monoclinic Al1 K1 O6 Ti2 (No. 15) was studied in DFT (r2SCAN), where its energy of formation equals -3.15 eV/atom. A (001)-oriented film of Ca1 Ge4 In2 Ir4 (thickness ≈ 13 Å, indices referred to the ordered cell, Si substituted for the outermost Ge) was studied in DFT-LDA, where its density of states within about 0.2 eV of the Fermi level equals 0.470 states/eV per atom. orthorhombic Mo1 Pt5 (No. 65) was studied in MACE-MPA-0 (machine-learned potential), where its bulk modulus equals 262 GPa. tetragonal Co1 In4 Ni1 Sc6 (No. 139) was studied in DFT (r2SCAN), where its energy of formation equals -0.52 eV/atom. Within DFT (PBEsol), tetragonal Ag1 Bi2 Sb1 Te4 (No. 139) is found to have an energy of formation of -0.05 eV/atom. Within hybrid DFT (HSE06), CsGdTe4 (P4/nbm) is found to have a largest spin moment on one atom of 7.103 μB. a (101)-oriented tetragonal Ca1 S2 Sn1 surface (No. 129) (t_film = 7.6 Å) was studied in DFT (r2SCAN), where its surface energy equals 0.53 J/m2. Within DFT (PBEsol), C substituting for N in In2Ga2NSb3 (C2) (1 in 4) is found to have a substitution energy of 1.75 eV.